Calculated properties

| crystal | system | functional | remark | result |
|---|---|---|---|---|
| bare Pt(111) | one impact of a neutral 14.3 eV Xe atom, incident at 45° from the normal, on a line that passes 1.09 Å from Pt at the top and 1.00 Å from Pt at the top, slab at 0 K, depths below the host's highest atom, negative above it | r2SCAN molecular dynamics | one trajectory, not a mean | instantaneous slab kinetic energy (t = 317.7 fs) 2.63 eV |
| pristine W(100) | one impact of a neutral 8 eV He atom, incident along the normal, on a line that passes 1.45 Å from W at the top and 1.35 Å from W 1.5 Å below the top, slab at 0 K, depths below the host's highest atom, negative above it | r2SCAN molecular dynamics | one trajectory, not a mean | instantaneous slab kinetic energy (t = 18.9 fs) 0.06 eV; instantaneous slab kinetic energy (t = 24.3 fs) 0.15 eV; instantaneous slab kinetic energy (t = 56.8 fs) 1.42 eV; instantaneous slab kinetic energy (t = 87.4 fs) 1.04 eV; instantaneous slab kinetic energy (t = 102.3 fs) 0.69 eV; instantaneous slab kinetic energy (t = 111.4 fs) 0.77 eV |